Computed values

[DFT (PBEsol)] rhombohedral vanadium(III) oxide, (0001) surface plane, 9.5 Å slab: DOS near EF (about ±0.2 eV) = 0.601 states/eV per atom, spin polarisation near the Fermi level = 30.82 %, largest local spin magnetic moment μ_spin = 1.723 μ_B
[RPBE] CoVSi in Pnma, (100) surface plane, 5.9 Å slab (remark: doubtful): DOS near EF (about ±0.2 eV) = 0.741 states/eV per atom
[optB88-vdW] Ti2CN in P4/mmm, (110) surface plane, 8.6 Å slab: DOS near EF (about ±0.2 eV) = 0.274 states/eV per atom
[DFT (PBEsol)] In2AgNiPd in P3m1, (11-20) surface plane, 8.7 Å slab (remark: doubtful): DOS near EF (about ±0.2 eV) = 0.576 states/eV per atom
[r2SCAN meta-GGA] HfOs2 in P63/mmc, (10-10) surface, 4.5 Å film: DOS near EF (about ±0.2 eV) = 0.995 states/eV per atom
[DFT (PBE)] L12 GaFe3 in Pm-3m: DOS near EF (about ±0.2 eV) = 0.508 states/eV per atom, ⟨vF⟩ = 2.775 10⁵ m/s, spin polarisation near the Fermi level = -11.32 %, largest local spin magnetic moment μ_spin = 2.324 μ_B [experimental value: GaFe3 (Fm-3m): ordered moment 1.5 μB (for Fe, 298 K, site A)]
[PBE+D3(BJ)] MoTiS4 in Pm, sheet, 2-layer: DOS near EF (about ±0.2 eV) = 0.549 states/eV per atom
[DFT (PBE)] ReMoS4 in Pm, sheet, 1 monolayer: DOS near EF (about ±0.2 eV) = 0.509 states/eV per atom
[DFT (PBEsol)] fluorite-type CuAl2: DOS near EF (about ±0.2 eV) = 0.280 states/eV per atom, ⟨vF⟩ = 11.44 10⁵ m/s
[DFT (PBEsol)] Al6TaTi in C2/m, (010) surface plane, 5.7 Å slab: DOS near EF (about ±0.2 eV) = 0.734 states/eV per atom
[revPBE] Fe2BaP2 in I4/mmm: DOS near EF (about ±0.2 eV) = 0.501 states/eV per atom
[rev-vdW-DF2] TaNb2C3 in Immm, (010) surface, 6.7 Å film: DOS near EF (about ±0.2 eV) = 0.410 states/eV per atom
[r2SCAN meta-GGA] Pb3NiP4 in I-42m, (100) surface plane, 5.9 Å slab: DOS near EF (about ±0.2 eV) = 0.646 states/eV per atom
[DFT (PBE)] In3Ni2 in P-3m1, (10-10) surface plane, 7.5 Å slab: DOS near EF (about ±0.2 eV) = 0.492 states/eV per atom
[r2SCAN meta-GGA] CrWGe2Si2 in Amm2 (remark: doubtful): DOS near EF (about ±0.2 eV) = 0.097 states/eV per atom
[DFT (PBE)] AgAu in P-6m2, (11-20) surface plane, 5.9 Å slab (remark: doubtful): DOS near EF (about ±0.2 eV) = 0.411 states/eV per atom